First-principles data

| formula | symmetry | method | result | experiment |
|---|---|---|---|---|
| CsNaTeCl6 | P312 | r2SCAN+rVV10 | formation enthalpy -1.45 eV atom⁻¹ | - |
| Mn3Pt4Al | I4/mmm | r²SCAN | DOS(E_F) 0.18 per eV per atom | - |
| Rb2MoOCl5 | I4mm | HSE | computed bandgap energy 2.97 eV | - |
| yttrium scandium platinum antimonide YScPt2Sb2 | Pm | r²SCAN | electron effective mass m_n* (density of states) 2.5 m_e; effective density of states for electrons at room temperature 1e+20 cm^-3; gap to the next-higher conduction band 0.00 eV; hole effective mass m_h* 0.30 m_e; hole DOS effective mass 0.84 m_e; effective valence band density of states (300 K) 1.9e+19 cm^-3 | - |
| B2 IrAl | Pm-3m | r²SCAN | unscreened plasma energy of the conduction electrons 4.35 eV; lowest plasmon energy ħω_pl 21.41 eV; percentage of solar radiation absorbed by an opaque slab 49 %; visible transmittance T_vis at a film thickness of 10 nm 34 %; average interband contribution to Im(ε) in the 800–2500 nm range 25 | - |
| Gd(NO3)3·6H2O | P-1 | r2SCAN+rVV10 | energy above hull (E_hull) 0.0 meV/atom; crystal binding energy relative to isolated atoms 3.98 eV atom⁻¹; mass per unit volume 2.56 g/cm³ | density 2.332 g/cm³ |
| calcium vanadium fluoride Ca2VF8 | C2/m | r2SCAN+U | electron mass 2° off the c-axis 12 m_e; electron eff. mass (2° off the (100) normal) 27 m_e; electron effective mass m_e* along the b direction 40 m_e | - |
| cerium silver mercury chloride CeAg2HgCl8 | P2/m | r2SCAN+rVV10 | energy spacing of the two uppermost valence bands 0.01 eV | - |